Computed values

Calculations on Pt4Sb5As3 [R3] with DFT-r2SCAN yield a net moment of 0.00 μB per atom.

With r²SCAN+U, we obtain for Ni3TeO6 [No. 1] (remark: the magnetic order is undecided) a net moment of 0.00 μB per atom.

Calculations on AlOBr [No. 59] with rev-vdW-DF2 yield a net moment of 0.00 μB per atom.

Calculations on CdHfO3 [No. 30] with DFT-PBE yield a net moment of 0.00 μB per atom.

With DFT-r2SCAN, we obtain for La2O3 [No. 166] a net moment of 0.00 μB per atom.

Calculations on Ti2Be2CN2 [R-3m] with r²SCAN+rVV10 yield a net moment of 0.00 μB per atom.

Calculations on K4PtO2 [No. 166] with DFT-HSE06 yield a net moment of 0.00 μB per atom.

Calculations on Rb3Bi2Br9 [No. 5] with r²SCAN+rVV10 yield a net moment of 0.00 μB per atom.